Computed values

BaAgS5 (C2/c); r²SCAN+rVV10; silver 4d density of states at the Fermi energy per eV per silver atom 0.057; barium 5d density of states at the Fermi energy per eV per barium atom 0.027; sulfur 3p density of states at the Fermi energy per eV per sulfur atom 0.18
PdSnTe3 (P21/m); r²SCAN+rVV10; Pd 4d electron count per atom (filled states) 9.1; band center ε_4d − EF of occupied Pd states -3.99 eV; Sn 5s electron count per atom (filled states) 1.8; band center ε_5s − EF of occupied Sn states -6.53 eV; Sn 5p electron count per atom (filled states) 2.1; Te 5s electron count per atom (filled states) 1.8